orthorhombic CdBiS2Cl (space group Pnma) ((100)-plane biaxial strain: -1%) was studied in PBEsol, where its effective mass of electrons equals 0.42 m₀.
SnPtSe4 (space group P-3m1) was studied in LDA (remark: doubtful: it includes the strain energy of another functional's geometry), where its ΔH_f equals -0.3 eV atom⁻¹.
cubic spinel zinc indate (+1.2% uniaxial strain parallel to [001]) was studied in WC, where its V/N equals 13 A^3/atom.
A freestanding sheet of GeSb2Se2Te2 (-1.5% uniaxial strain along the shortest lattice vector) was studied in rVV10, where its theoretical energy band gap equals 0.4 eV.